DFT results

InSbSeTe2 in R3m by r²SCAN+D3(BJ) => E_form -0.33 eV/atom